Crystal; Space group; System; Functional; Remark; Result
tetragonal AgIn; P4mm; initial space group Cmm2; MACE-MPA-0 (machine-learned potential); doubtful: it relaxed to a cell whose proportions differ from the given one's by over 8%; average volume per atom 21.6 Å3/atom
hexagonal HfZrNi6; P-6m2; -; vdW-DF-C09; doubtful: it includes the strain energy of another functional's geometry; heat of formation -0.53 eV/atom
Cu2BiSb; P-6m2; -1% biaxial strain in the (0001) plane; BLYP; -; "density of electronic states g(E) within roughly 0.2 eV on either side of the Fermi level 0.458 states/eV per atom; ⟨vF⟩ 7.488 10⁵ m/s; E_strain 1.503 meV atom⁻¹; avg. in-plane stress (+ = tension) -1.047 GPa"
alpha-Zn3P2; P42/nmc; +2% biaxial strain in the (001) plane, other dimensions held; PET-OMat-S+D3(BJ) (machine-learned potential); -; "E_strain 7.110 meV atom⁻¹; avg. in-plane stress (+ = tension) 2.990 GPa"